First-principles data

ordered W<sub>0.75</sub>Mo<sub>0.25</sub>Si<sub>2</sub> (space group P4/mmm), neutral Mo-on-W antisite defect (site 2 of 2), 48-atom host supercell, chemical potentials taken from the elemental phases / r²SCAN / formation energy: -0.49 eV
Hg4 Mg1 S1 Te4 (space group Imm2), neutral S-on-Te antisite defect (site 1 of 4), 50-atom host supercell, chemical potentials taken from the elemental phases / r2SCAN+D4 / formation energy: -0.04 eV
intermetallic Pd<sub>4</sub>AuIn<sub>3</sub> (space group P4/mmm), neutral Au-on-Pd antisite defect, 32-atom host supercell, chemical potentials taken from the elemental phases / optB88-vdW (remark: doubtful: it includes the strain energy of another functional's geometry) / formation energy: 0.84 eV
intermetallic NiCu<sub>5</sub>Al<sub>2</sub> (space group P4/mmm), neutral Ni-on-Cu antisite defect (next to 4 Al, 6 Cu and 2 Ni), 32-atom host supercell, chemical potentials taken from the elemental phases / PET-OMat-S (machine-learned potential) / formation energy: -0.29 eV
intermetallic CaYPd<sub>6</sub> (space group P4/mmm), neutral Y-on-Pd antisite defect (next to 4 Ca and 8 Pd), 32-atom host supercell, chemical potentials taken from the elemental phases / r2SCAN-L (remark: doubtful: it includes the strain energy of another functional's geometry) / formation energy: -0.59 eV
hafnium platinum aluminum germanide Hf<sub>3</sub>PtAl<sub>3</sub>Ge<sub>2</sub> (space group P31m), neutral vacancy on the Hf sublattice, 27-atom host supercell, chemical potentials taken from the elemental phases / PBEsol / formation energy: 1.63 eV
Zr2PdAu3 (space group P4mm), neutral B interstitial, 24-atom cell, from the pure elements / SevenNet-0 (machine-learned potential) / formation energy: 0.13 eV
iridium manganese oxide IrMnO<sub>4</sub> (space group I4<sub>1</sub>md), neutral Ir-on-Mn antisite defect, 24-atom host supercell, chemical potentials taken from the elemental phases / r2SCAN+rVV10 / formation energy: 3.59 eV
silver cobalt tin selenide Ag<sub>2</sub>CoSn<sub>3</sub>Se<sub>8</sub> (space group R-3m), neutral Se-on-Ag antisite defect, 28-atom host supercell, chemical potentials taken from the elemental phases / LDA (remark: doubtful: it includes the strain energy of another functional's geometry) / formation energy: 0.40 eV
vanadium telluride V<sub>3</sub>Te<sub>2</sub> (space group I4/mmm), neutral vacancy on the Te sublattice, 25-atom cell, Te-rich growth conditions / SOGGA (remark: doubtful: it includes the strain energy of another functional's geometry) / formation energy: 1.74 eV
ordered WSe<sub>1.5</sub>Te<sub>0.5</sub> (space group P3m1), neutral Se-on-Te antisite defect (site 1 of 2), 36-atom host supercell, chemical potentials taken from the elemental phases / r2SCAN+rVV10 / formation energy: -0.96 eV
intermetallic Ba<sub>2</sub>Pd<sub>3</sub>Ga<sub>4</sub>Sn (space group C222), neutral vacancy on the Pd sublattice (5-fold site), 30-atom host supercell, chemical potentials taken from the elemental phases / HSE06 (remark: doubtful: it includes the strain energy of another functional's geometry) / formation energy: 1.79 eV
scandium indium sulfide Sc<sub>2</sub>In<sub>2</sub>S (space group R-3m), neutral In-on-Sc antisite defect, 35-atom host supercell, chemical potentials taken from the elemental phases / PBEsol / formation energy: 1.75 eV
magnesium lead tin telluride MgPb<sub>3</sub>Sn<sub>2</sub>Te<sub>6</sub> (space group P-1), neutral vacancy on the Pb sublattice (site 2 of 2), 36-atom host supercell, chemical potentials taken from the elemental phases / r²SCAN / formation energy: 1.45 eV
titanium tungsten molybdenum telluride Ti<sub>2</sub>WMoTe<sub>8</sub> (space group Pmm2), neutral interstitial Li, 24-atom host supercell, chemical potentials taken from the elemental phases / r²SCAN (remark: doubtful: it includes the strain energy of another functional's geometry) / formation energy: -1.32 eV
Ca2Cu3AlGe4 (space group P-4m2), neutral Cu-on-Ge antisite (site 1 of 3), 30-atom cell, from the pure elements / optPBE-vdW (remark: doubtful: it includes the strain energy of another functional's geometry) / formation energy: 0.14 eV